Computed values

With r²SCAN+rVV10, we obtain for hexagonal rubidium vanadium antimonide RbV₃Sb₅ in P6/mmm a Fermi-level density of states g(E_F) in the presence of SOC of 0.36 per eV per atom.
Calculations on CoPdPt2 in R3m with r2SCAN yield a Fermi-level density of states g(E_F) in the presence of SOC of 0.98 per eV per atom.
With r2SCAN, we obtain for monoclinic Ba₄AgAu₃ intermetallic in Pm a Fermi-level density of states g(E_F) in the presence of SOC of 0.61 per eV per atom.
Calculations on ZrTi2Ir3 in P4/mmm with r2SCAN yield a Fermi-level density of states g(E_F) in the presence of SOC of 0.57 per eV per atom and a cohesive energy with SOC of 6.62 eV/atom.
With r2SCAN, we obtain for orthorhombic VWRuPt intermetallic in Pmmm a Fermi-level density of states g(E_F) in the presence of SOC of 0.70 per eV per atom and a cohesive energy with SOC of 6.15 eV/atom.
Calculations on tetragonal platinum copper boride Pt₂CuB₂ in I4/mmm with r2SCAN yield a Fermi-level density of states g(E_F) in the presence of SOC of 0.18 per eV per atom and a cohesive energy with SOC of 5.46 eV/atom.
With r2SCAN, we obtain for hexagonal scandium platinum indium germanide Sc₃PtIn₃Ge₂ in P-62m a Fermi-level density of states g(E_F) in the presence of SOC of 0.59 per eV per atom.
With r2SCAN, we obtain for Ta10Ga6N in P-31m a Fermi-level density of states g(E_F) in the presence of SOC of 0.35 per eV per atom.
With r2SCAN, we obtain for monoclinic TiTa intermetallic in P2₁/m a Fermi-level density of states g(E_F) in the presence of SOC of 1.14 per eV per atom and a cohesive energy with SOC of 6.03 eV/atom.
With r2SCAN, we obtain for orthorhombic calcium gold germanide CaAuGe₂ in Cmcm a Fermi-level density of states g(E_F) in the presence of SOC of 0.28 per eV per atom.
Calculations on tetragonal strontium silver gold antimonide Sr₂AgAu₃Sb₄ in P-4m2 with r²SCAN+rVV10 yield a Fermi-level density of states g(E_F) in the presence of SOC of 0.29 per eV per atom.
Calculations on tetragonal Hf₂CuAu intermetallic in P4mm with r2SCAN yield a Fermi-level density of states g(E_F) in the presence of SOC of 0.53 per eV per atom.